{"compound": "4H-SiC", "space_group": "#186", "system": "F in an interstitial position complexed with vanadium substituting for Si, 4H, defect at Si(k), charge state +1 with S = 1/2, symmetry close to C1", "method": "DD-PBE0 on HSE06 geometries", "total net spin on carbon atoms [electrons]": 0.03, "total net spin on fluorine atoms [electrons]": 0.02, "total net spin on silicon atoms [electrons]": 0.05, "total net spin on vanadium atoms [electrons]": 0.91}